With RPBE//r2SCAN+rVV10, we obtain for the etch step *MoOCl + *Cl → MoOCl2(g) (the Mo is an adatom, and takes Cl from the terrace) on Mo(110) with 0.9 Cl/nm² on the terrace (1.12 nm² cell) (remark: not checked against measurements; the open-shell product is less sure) a reaction energy (to the separated products) of 3.76 eV and a desorption energy of the gaseous product (from its lowest adsorbed form found) of 3.26 eV.
With rev-vdW-DF2, we obtain for the reaction Al(CH3CH(CH2)CH3)(hfac)* → Al(CH3CH(CH2)CH3)* + hfac* on Al/Cu-terminated θ-CuAl2(101) (hfac: hexafluoroacetylacetonate) (remark: this method puts whole depositions too far uphill; the surface itself rearranges) a reaction energy (each species adsorbed separately) of 0.92 eV.
Calculations on the reaction Ru(Me-amd)(CO)2* → Ru(CO)2* + Me-amd* on Al/Ru-terminated RuAl(110) (Me-amd: N,N'-dimethylacetamidinate) with rev-vdW-DF2 (remark: this method puts whole depositions too far uphill) yield a reaction energy (each species adsorbed separately) of 0.04 eV.
With RPBE//rev-vdW-DF2, we obtain for the reaction Ni(iPr-dad)* + O* → Ni* + CH3CH(CH3)NCH(O)CHNCH(CH3)CH3* on Ni(111) (iPr-dad: 1,4-diisopropyl-1,4-diazabutadiene) (remark: this method puts whole depositions too far uphill) a reaction energy (each species adsorbed separately) of 1.48 eV.
With rev-vdW-DF2, we obtain for the elementary step cyclo[C(CH3)CH2CH2CH2CH2]* → cyclo[C(CH3)CH2CH2CH2CH]* + H* on ScSi(010) (Sc/Si termination, lattice parameters c < a < b) (remark: not checked against measurements) a reaction energy (each species adsorbed separately) of 0.23 eV.
With PBE0-D3(BJ) on r2SCAN+rVV10 geometries, we obtain for the reaction Al-N + H2 → Al-H + H-N of one molecule with one Al-N bond in amorphous-phase Al3O3N (at one 1.97 Å bond picked as typical, with the attacked Al bonded to 3 O and 2 N, and the leaving N to 4 Al at angles of 88°, 98° and 124° to the bond) (remark: the same calculation in r2SCAN+rVV10 missed its lab check on reaction energies; a learned potential made the glass; other bonds change too; the search is unsure in glasses with a metal) a reaction energy (from the free gas and the empty glass, negative if favourable) of 1.92 eV.
With optB88-vdW//rev-vdW-DF2, we obtain for the dissociation of adsorbed N2O into adsorbed N2 and O on CH2CHCHCH2-precovered Ru(0001) (2.0 CH2CHCHCH2 per nm²) (1.02 nm² cell) (remark: not checked against measurements) a reaction energy (each species adsorbed separately) of -2.85 eV.
Calculations on the elementary step MoO2Cl2* + SiI3* → MoO2Cl* + SiClI3* on Si-terminated Mo5Si3(110) with optB88-vdW//rev-vdW-DF2 (remark: this method puts whole depositions too far uphill) yield a reaction energy (each species adsorbed separately) of -0.50 eV.
With optB88-vdW//rev-vdW-DF2, we obtain for CH2N(ads) → HCN(ads) + H(ads) on Al-terminated Ni2Al3(10-11) (remark: not checked against measurements) a reaction energy (each species adsorbed separately) of 0.07 eV.
With r2SCAN+rVV10//rev-vdW-DF2, we obtain for the reaction AlH(CH3)2* → Al(CH3)2* + H* on Al/Ni-terminated NiAl(110) precovered with 7.5 Cl per nm² (0.94 nm² cell) (remark: this method puts whole depositions too far uphill; the layer rearranges into a higher form than its reference, and a lower one may exist) a reaction energy (each species adsorbed separately) of -0.23 eV.
With rev-vdW-DF2//r2SCAN+rVV10, we obtain for the etch step (*Si)2SiF2 + Cl(g) → (*Si)SiClF2 + *Si• (Cl• breaking the Si-Si back bond; once the site has reacted with 1 F2) on F-terminated Si(111) with one F per top-layer Si atom (1.15 nm² cell) (remark: not checked against measurements; an adsorbed atom starts beneath the surface; its electronic state is in doubt; without the halogen atom's spin-orbit coupling) a reaction energy (from the separated reactants to the product) of -2.27 eV.
With optB88-vdW//rev-vdW-DF2, we obtain for the reaction Ta(NH3)Cp(CO)3* → TaCp(CO)3* + NH3* on N-terminated ε-TaN(10-11) (remark: this method puts whole depositions too far uphill) a reaction energy (each species adsorbed separately) of -1.66 eV.
With r2SCAN on r2SCAN+rVV10 geometries, we obtain for the reaction Si-O + HBr → Si-Br + H-O of one molecule with one Si-O bond in amorphous silicon oxycarbide with 9% C and no H (modelled as Si42C10O64) (at one 1.68 Å bond picked for a low transition state, with the attacked Si bonded to 3 O and 1 C, and the leaving O to 2 Si at an angle of 125° to the bond) (remark: the same calculation in r2SCAN+rVV10 missed its lab check on reaction energies; the glass is a bond-switching model) a reaction energy (from the free gas and the empty glass, negative if favourable) of -0.63 eV.
Calculations on the reaction Zn-O + H2 → Zn-H + H-O of one molecule with one Zn-O bond in amorphous-phase Zn2SiO4 (mean over 3 typical bonds) with r2SCAN on r2SCAN+rVV10 geometries (remark: the same calculation in r2SCAN+rVV10 missed its lab check on reaction energies; a learned potential made the glass; the search is unsure in glasses with a metal; reducing the cations instead may be far more favourable) yield a reaction energy (from the free gas and the empty glass, negative if favourable) of 1.56 eV.
With HSE06-D3(BJ)//r2SCAN+rVV10, we obtain for the reaction OH* + N2H4 → NHNH2* + H2O (surface group's replacement) on hydroxylated rutile SnO2(110), with 4.7 terminal OH and 4.7 bridging OH per nm² (1.29 nm² cell) (remark: not checked against measurements; other bonds change too; sensitive to the slab's thickness) a reaction energy (from the separated reactants to the separated products) of -0.31 eV and a desorption energy of the gaseous product of -0.05 eV.
With rev-vdW-DF2, we obtain for the reaction CNH2* → NH2* + C* on Si-terminated HfSi(210) (axes b < c < a) (remark: not checked against measurements; the surface itself rearranges) a reaction energy (each species adsorbed separately) of 0.05 eV.
With r2SCAN+rVV10//rev-vdW-DF2, we obtain for the dissociation step *SiI2CH2CHCH2 → *CH2CHCH2 + *SiI2 on the (110) facet of CoSi2 terminated by both Co and Si (remark: not checked against measurements; an adsorbate has partly split) a reaction energy (each species adsorbed separately) of 0.48 eV.
With r2SCAN on r2SCAN+rVV10 geometries, we obtain for the reaction Si-O + H2S → Si-SH + H-O of one molecule with one Si-O bond in SiOCN (amorphous, 11 at% H, model formula Si40O40N18C10H14) (at one 1.68 Å bond picked for a low product, with the attacked Si bonded to 2 O, 1 N and 1 C, and the leaving O to 2 Si at an angle of 153° to the bond) (remark: the same calculation in r2SCAN+rVV10 missed its lab check on reaction energies; the glass is a bond-switching model) a reaction energy (from the free gas and the empty glass, negative if favourable) of 0.11 eV.
Calculations on the reaction Al(CH3CH(CH2)CH3)2(Cp)* → Al(CH3CH(CH2)CH3)(Cp)* + CH3CH(CH2)CH3* on Al-terminated D023-ZrAl3(110) with r2SCAN+rVV10//rev-vdW-DF2 (remark: this method puts whole depositions too far uphill) yield a reaction energy (each species adsorbed separately) of -0.50 eV.
With r2SCAN+rVV10//rev-vdW-DF2, we obtain for the dissociation of MoP(PF3)4* into MoP(PF3)3* and PF3* on Mo/N-terminated β-Mo2N(001) (remark: this method puts whole depositions too far uphill; a pose with a barely broken bond is lower) a reaction energy (each species adsorbed separately) of -1.20 eV.
Calculations on the reaction Ti-O + HCl → Ti-Cl + H-O of one molecule with one Ti-O bond in amorphous SrTiO3 (at one 1.79 Å bond picked for a low transition state, with the attacked Ti bonded to 5 O, and the leaving O to 2 Ti and 1 Sr at angles of 106° and 157° to the bond) with rev-vdW-DF2 on r2SCAN+rVV10 geometries (remark: the same calculation in r2SCAN+rVV10 missed its lab check on reaction energies; a learned potential made the glass; other bonds change too; the search is unsure in glasses with a metal; the molecule falls apart with no barrier; the attacked bond doesn't fully break) yield a reaction energy (from the free gas and the empty glass, negative if favourable) of -0.68 eV.
With RPBE//r2SCAN+rVV10, we obtain for the ligand transfer F* + AlCl(CH3)2 → CH3* + AlFCl(CH3), which hands CH3 to a top In atom (originally bonded to 6 F; already with 2 CH3 in place of as many F) on (01-12) facet of InF3 (1.17 nm² cell) (remark: not checked against measurements; other bonds change too) a reaction energy (from the separated reactants to the separated products) of -1.06 eV, a reaction energy (from the separated reactants to the adsorbed products, before desorption) of -2.49 eV and a desorption energy of the gaseous product of 1.43 eV.
Calculations on the reaction BCl* → B* + Cl* (decomposition of an adsorbed fragment; the group's Cl moves to a surface Si atom that is two bonds from its site) bridging the two atoms of one dimer (Si and Si) on otherwise clean Si0.5Ge0.5(001)-(2×1) coherently strained to Si (−2.0% strain) (2.36 nm² cell) with rev-vdW-DF2//r2SCAN+rVV10 (remark: not checked against measurements; one random arrangement of the alloy) yield a reaction energy of 0.39 eV.
With PBE0-D3(BJ) on r2SCAN+rVV10 geometries, we obtain for the reaction Se-Se + H2 → Se-H + H-Se of one molecule with one Se-Se bond in amorphous GeSe2 (lowest found in a search over such bonds) (remark: the same calculation in r2SCAN+rVV10 missed its lab check on reaction energies; a learned potential made the glass) a reaction energy (from the free gas and the empty glass, negative if favourable) of -0.41 eV.